Calculated properties

PBE0-D3(BJ)/SMD//B3LYP-D4 predicts that the aqueous cleavage of the Si-Si bond of SiH2(OH)-SiH3 (a cluster model of silicon) by water (helped by H3PO4) (3 further explicit waters, etchant at 1 mol/L, an alternative to the lowest path found, associative path) (remark: this method missed its lab check) has an activation free energy at 25 °C (largest rise from the reactants or any earlier minimum) of 118.8 kJ/mol.
r2SCAN+rVV10//rev-vdW-DF2 gives the reaction N2H4* → NH2NH* + H* on Ru(10-15) precovered with 8.9 O per nm² (1.35 nm² cell) (remark: not checked against measurements; the layer rearranges into a higher form than its reference, and a lower one may exist; the search may have missed a lower arrangement of the layer) a ΔEr (each adsorbed species calculated separately) of 0.70 eV.
r2SCAN ΔSCF on r2SCAN+rVV10 geometries gives an O atom (bonded to C, and to Zr of the surface; O-C 1.27 Å, O-surface Zr 2.22 Å) of intact adsorbed dicobalt hexacarbonyl tert-butylacetylene on bare monoclinic ZrO2(-111) (coverage 0.75 per nm²) (remark: not checked against measurements; at best metastable, as a reacted form is lower) a core-level O 1s binding-energy shift (relative to O bonded to C in gaseous CCTBA) of -3.30 eV, an initial-state part of the O 1s shift (relative to O bonded to C in gaseous CCTBA) of -2.03 eV and a final-state (screening) part of the O 1s shift (relative to O bonded to C in gaseous CCTBA) of -1.27 eV.
RPBE//rev-vdW-DF2 predicts that SiH2Cl/(CH3)3CN-covered tetragonal MoSi2(112) (Si-terminated, 2.4 (CH3)3CN/nm²) (supercell area of 1.65 nm²) (remark: the same calculation in rev-vdW-DF2 missed its lab check on clean surfaces) has a formation energy referenced to gas-phase SiH4, HCl and H2 of -0.36 eV.
DFT-HSE06 predicts that monoclinic P21/c ZrO2 co-doped with Mg (6.25%) and Mo (6.25%) on the cation sublattice (0 GPa, Zr28Mg2Mo2O64 quasirandom supercell, single configuration) (remark: not checked against measurements) has a minimum pseudocubic lattice parameter of 5.128 Å, a median of the three pseudocubic lattice parameters of 5.168 Å and a longest edge of the pseudocubic cell of 5.317 Å.
r2SCAN ΔSCF on r2SCAN+rVV10 geometries predicts that an O atom (in Cl2OV; bonded to V) of the adsorbed product of the step Si-H* + VOCl3 → Si-VOCl2* + HCl on (2×1)-reconstructed Si(100) surface with each dimer atom capped by one H (coverage = 0.85/nm2) (remark: its lab check passed, but had no case like this; the product may have lower forms; less sure, as electrons probably drifted into a level that the hole pulls down) has an EB(O 1s) (adsorbate-free surface E_vac = 0, calibrated to one experimental line) of 535.32 eV.
ωB97M-V/SMD//B3LYP-D4 gives the first transition state in the aqueous cleavage of the Si-N bond of Si(CH3)(NH2)2-NHSiH3 (a cluster model of SiCN) by HF with H3PO4 (3 further explicit waters, etchant at 1 mol/L, its parts already together, associative path; at this point: Si-F forms) a Wiberg bond index of the Si–N bond to the leaving group of 0.91, an intrinsic atomic orbital (IAO) charge on the Si center of 1.70 e, a leaving-nitrogen IAO charge of -1.15 e and a Wiberg bond order (WBO) of the forming silicon–fluorine bond of 0.13.
r2SCAN+rVV10 predicts that WSe2 multilayer (6 layers, AbA/BcB/AbA/BcB/CaC/BcB stacking, bottom to top) (sites labeled bottom to top, uppercase for anions and lowercase for cations) (remark: not checked against measurements) has an interlayer binding energy per interface of 21.93 meV/Å^2.
RPBE//rev-vdW-DF2 predicts that bond scission Si3H8* → SiH3SiH2* + SiH3* on Si-terminated MnP-structure RhSi(011) (b < a < c) bearing 12.6 Si per nm² (supercell area of 1.58 nm²) (remark: the search may have missed a lower arrangement of the layer; it binds differently on the clean surface; the clean surface's value is doubtful) has a change in apparent activation energy relative to the clean surface, both measured from the gas phase of 0.35 eV.
r2SCAN on r2SCAN+rVV10 geometries predicts that a surface F atom (bonded to H and Zn; 0.7 Å above the adsorbate-free surface's top heavy atom; one of 2 alike) beside reacted acetic acid (split into C2H3O2 (on Zn) and H (on F)) on fluorinated wurtzite ZnO(0001), with 5.6 bridging F per nm² (coverage = 0.92/nm2) (remark: the slab has an unscreened polarization field; other products may be lower) has a Q_Bader of F (ground state) of -0.77 e, a QTAIM charge of F in the presence of the core hole, including the hole's charge of 0.01 e and a range of initial-state F 1s core-level shifts among like atoms (max − min) of 0.07 eV.
transition-state theory on r2SCAN+rVV10 gives one Cl2 molecule in a-GeS2 (at one supercell's bottleneck, with a closest Cl–S contact of 2.82 Å and its centre 2.29 Å from the nearest atom of the empty host) (remark: not checked against measurements; a learned potential made the glass; may hold only below about 10^3 Pa; for the intact gas, which may also react with the glass; uncertain by an order of magnitude or more; a real film may be far more permeable) a log₁₀[P/(mol m⁻¹ s⁻¹ Pa⁻¹)] (that cell, dilute gas, 25 °C) of -33.7.
DFT-r2SCAN predicts that an In atom (bonded to 4 O and 1 H; to 5 O without the defect; 2.20 Å from the defect) at an O vacancy holding one H (charge +1; as H on metal; the missing O was bonded to 3 In; nearest metals In at 2.1 Å, In at 2.3 Å, In at 2.4 Å, Zn at 3.1 Å and In at 3.8 Å) in a-In-Zn-O (cation ratio In:Zn = 5:1) (remark: such values missed their lab check, which had only other elements; a learned potential made the glass; the sign means little, as η is near 1) has an indium-115 quadrupolar coupling C_Q of 264 MHz and an electric field gradient asymmetry parameter of 0.99.
LAK on r2SCAN geometries predicts that an O atom (neighbours Ga at 1.87 Å (which has 3 O), In at 2.13 Å (5 O), Ga at 2.15 Å (5 O), In at 2.23 Å (5 O); 3.27 Å from the defect) at an O vacancy holding one H (charge 0; as H on metal; the missing O was bonded to 1 In and 2 Ga; nearest metals Ga at 1.7 Å, In at 1.9 Å, Ga at 2.3 Å, Ga at 3.3 Å and In at 3.4 Å) in a-In-Ga-O (cation ratio In:Ga = 1:5) (remark: not checked against measurements; a learned potential made the glass; this form is never the stable one in HSE06) has a ¹⁷O Fermi contact term of -78.0 MHz, a smallest-magnitude ¹⁷O A-tensor principal component of -65.0 MHz, a principal ¹⁷O HFCC (middle in magnitude) of -66.0 MHz and a ¹⁷O hyperfine tensor eigenvalue of greatest magnitude of -102 MHz.
rev-vdW-DF2 with HSE06 band edges predicts that Re substituting for Al in Al7BN8 (space group Cm) (ordered alloy, 4b site with 4 N nearest neighbors at an average distance of 1.90 Å, chemical potentials set to those of the pure elements) (remark: not checked against measurements) has an E_form (EF at midgap) of 6.08 eV and a stable charge state q at midgap EF of 1 e.
r2SCAN+rVV10 gives one H atom on free-standing monolayer 1H-MoS2 with O in place of one S of the upper face (remark: r2SCAN+rVV10 missed the one such barrier measured; the atom probably desorbs more easily than it passes) a barrier for passage through the layer for an atom arriving from above, measured from where it lands of 1.55 eV and a barrier to pass through the sheet from where it lands, from below of 1.01 eV.
B3LYP-D4/C-PCM predicts that the transition state in the aqueous oxidation of the Ge-Si bond of GeH(SiH3)2-SiH3 (a cluster model of SiGe) by H2O2 with HCl (3 further explicit waters, etchant at 1 mol/L, its parts already together, one-step oxidation; at this point: Ge-O forms, Si-O forms, Ge-Si breaks, O-O breaks and 2 H transfers) has a length of the Ge–Si bond to the leaving group of 2.516 Å, an imaginary frequency magnitude of 546 cm-1, a d(Ge–O) of the forming bond of 2.659 Å and an angle θ between the incipient bond and the bond to the leaving group (LG) of 41 degrees.
r2SCAN on r2SCAN+rVV10 geometries predicts that intact adsorbed Nb(OEt)5 on hydroxylated α-Al2O3(0001) (15.3 bridging OH/nm²) (coverage = 0.73/nm2) has an E_vac(with adsorbate) − E_vac(without adsorbate) of -0.08 eV.
r2SCAN+rVV10 predicts that the reaction NH* → N* + H* (decomposition of an adsorbed fragment; the group's H moves to a surface Ge atom that is two bonds from its site) bridging the two atoms of one dimer (Si and Si) on otherwise adsorbate-free Si0.5Ge0.5(001) 2×1 surface, epitaxially strained to Si (−2.0%) (2.36 nm² supercell) (remark: this method missed its lab check on barriers; one random arrangement of the alloy) has a reaction barrier of 1.99 eV and an activation energy for the back reaction of 1.80 eV.
B3LYP-D4/C-PCM predicts that the first intermediate of Si-Si bond rupture in the silicon model cluster SiF3-Si(OH)3 by HF2⁻ in water (3 further explicit waters, etchant at 1 mol/L, associative path; at this point: adduct) has a length of the Si–Si bond to the leaving group of 2.342 Å.
LC-ωPBE-D3(BJ)/SMD//B3LYP-D4 gives the aqueous Ti(OH)F2-OTi(OH)3 + H3PO4 reaction (Ti–O cleavage, TiO2 cluster model) (plus 3 explicit H2O, etchant conc. 1 M, route beginning with attachment of the incoming group to the metal) (remark: this method missed its lab check; the change with temperature is unreliable; the metal has fewer neighbors than in many solids, so may react far more easily than its film; the metal may hold too few waters; ωB97M-V's barriers on metals are below measured ones; forms with a further bridge, which can be much lower, were left out) a log10 of the reaction rate per bond in 1/s from the Eyring equation at 80 °C with 1 M etchant of 4.5 and a log10 of the reaction rate per bond in 1/s from the Eyring equation at 160 °C with 1 M etchant of 5.9.
r2SCAN+rVV10 gives a Cl atom (bonded to Ta of the surface) of reacted SiH3Cl (split into SiH2 (on N and Ta), H (on Ta) and Cl (on Ta)) on clean, distorted cubic TaN(100) surface (coverage = 0.65/nm2) (remark: the thin slab distorts; the surface is metastable, as it has a lower form; other products may be lower) a Cl–Ta bond length to the surface of 2.42 Å and a vertical offset Δz from the highest non-H atom of the pre-adsorption surface of 1.9 Å.
transition-state theory on r2SCAN+rVV10 predicts that the reaction O-SiH2Me* + H2O → O-SiHMe(OH)* + H2 (co-reactant's ligand exchange; following O-H* + SiH3Me → O-SiH2Me* + H2; the grafted Si is bonded to one O of the surface) on a-SiO2 surface with an areal OH density of 4.1 × 10¹⁴ cm⁻² (cell area 1.45 nm²) (remark: this method missed its lab check on barriers; one patch of a glass that a learned potential made) has a log_10 r for barrier crossing from the gas phase (r in s⁻¹ per unoccupied site, p = 1 Torr, T = 100 °C) of -5.9, a log_10 r for barrier crossing from the gas phase (r in s⁻¹ per unoccupied site, p = 1 Torr, T = 200 °C) of -4.6, a log_10 r for barrier crossing from the gas phase (r in s⁻¹ per unoccupied site, p = 1 Torr, T = 300 °C) of -3.8, a log_10 r for barrier crossing from the gas phase (r in s⁻¹ per unoccupied site, p = 1 Torr, T = 400 °C) of -3.2, a log_10 k(100 °C) for barrier crossing by the adsorbed reactant (k in s⁻¹) of -3.7 and a log_10 k(200 °C) for barrier crossing by the adsorbed reactant (k in s⁻¹) of -0.7.
HSE06 on r2SCAN geometries predicts that a Zn atom (bonded to 5 O; 3.54 Å from the defect) at interstitial H (charge -1; as a hydroxyl; nearest metals Zn at 2.3 Å, Zn at 2.5 Å, Zn at 2.5 Å, Zn at 2.5 Å and In at 2.8 Å) in amorphous In-Zn oxide (In:Zn = 1:5) (remark: such values missed their lab check; a learned potential made the glass; it may ionize in a larger cell; metals trap two of the electrons, and in HSE06 such forms are almost never as stable as charge +1; includes a lasting rearrangement of the glass) has a ⁶⁷Zn C_Q of 12.0 MHz.
binary-encounter-Bethe (BEB) theory on G0W0 levels//ωB97X-D3(BJ) predicts that gaseous SiBr3 (name: tribromosilyl radical) (remark: not checked against measurements) has a total electron impact ionisation cross-section at 70 eV of 15.8 Å², a total electron impact ionisation cross-section at 100 eV of 14.6 Å², a total electron impact ionisation cross-section at 200 eV of 10.8 Å², a total electron impact ionisation cross-section at 500 eV of 5.96 Å² and a total electron impact ionisation cross-section at 1000 eV of 3.53 Å².
DFT-r2SCAN predicts that Zn diffusion by exchange with a vacancy in NbN (space group P-6m2) (substituting for N, as a complex with a vacant N site) (remark: not checked against measurements) has an Eb(solute–vacancy), with Eb > 0 for attraction of 0.60 eV.
PBE0-D3(BJ)/SMD//B3LYP-D4 gives the aqueous-phase reaction in which the ClO⁻ anion oxidizes the Si-H bond of a Si(SiH3)2F-H cluster used to model silicon (1 M etchant, +3 explicit H2O, multi-step oxidation) (remark: this method missed its lab check) a Gibbs free energy of association of the separated reactants into the reactant complex at 25 °C of 24.2 kJ/mol, a Gibbs free energy of the intermediate (adduct) relative to the separated reactants at 25 °C of 2.4 kJ/mol, a relative free energy of the second TS (reference: separated reactants), H–O bond forming as the Si–H and O–Cl bonds break, 25 °C of 39.6 kJ/mol and a product-complex free energy at 25 °C, referenced to the free reactants of -389.5 kJ/mol.
optB86b-vdW on r2SCAN geometries gives Os impurity in W2C (space group P-31m) (rich limits from the elemental reference phases or the onset of spontaneous vacancy formation, neglecting secondary compound phases) (remark: not checked against measurements) an equilibrium Ea for interstitial diffusion from the ground-state site, W-rich of 5.24 eV and an equilibrium Ea for interstitial diffusion from the ground-state site, C-rich of 5.32 eV.
optB88-vdW//rev-vdW-DF2 gives COH(ads) → OH(ads) + C(ads) on HfSi(210) with Si termination, indexed with axes b < c < a (remark: not checked against measurements; the surface itself rearranges) a ΔEr (each adsorbed species calculated separately) of -1.16 eV.
DFT-HSE06 predicts that W_Zn with added H near the a-Al2O3/a-InGaZn4O7 interface (0.0 Å into the a-Al2O3 from interface 1) (remark: one site in one model) has a net magnetic moment (spin only) in charge state +2 of 1 μ_B and a peak single-atom spin from Hirshfeld population analysis, on W, in the +2 charge state of 0.75 μ_B.
binary-encounter-Bethe (BEB) theory on Hartree-Fock orbitals with an ωB97M-V threshold gives gaseous Ir(OH)2 (name: dihydroxoiridium) (remark: not checked against measurements; a ground state's spin is unsure; spin-contaminated) a total electron impact ionisation cross-section at 10 eV of 0.0615 Å².
transition-state theory on r2SCAN+rVV10 gives an isolated Fe adatom at the A-type step (square microfacet) of Au(111) (remark: this method missed its lab check on barriers; the adatom is metastable, as it's lower once it enters or rearranges the surface; the prefactor is assumed, and may be tenfold off; only a scale, as the barrier is under 3 kT) a per-path rate constant for interlayer exchange down the step at 25 °C of 7.5e+11 s⁻¹, a per-path rate constant for interlayer exchange down the step at 100 °C of 9.2e+11 s⁻¹, a per-path rate constant for interlayer exchange down the step at 250 °C of 1.2e+12 s⁻¹ and a per-path rate constant for interlayer exchange down the step at 400 °C of 1.3e+12 s⁻¹.
DD-PBE0 on HSE06 geometries predicts that Ti substituting for La in hexagonal La2O3 (charge 0, spin 1/2, about Cs symmetry, nucleus: O with 5 La at 2.45 to 2.80 Å, 3.35 Å from the atom with the most spin) has a ¹⁷O isotropic hyperfine coupling constant of -1.64 MHz, an anisotropic part b of the ¹⁷O hyperfine interaction (A∥ = a_iso + 2b) of -0.36 MHz, an eQV_zz/h at the ¹⁷O nucleus of 0.93 MHz and a net spin within the atom's Voronoi cell of 0.003 electrons.